r2SCAN with semicore states run on amorphous InGaZnO4, In atom (bonded to 6 O at 2.10 to 2.40 Å), defect-free, quenched sample 5 (remark: such values missed their lab check, which had only other elements; a learned potential made the glass) finished: quadrupole coupling C_Q of ¹¹⁵In = -244 MHz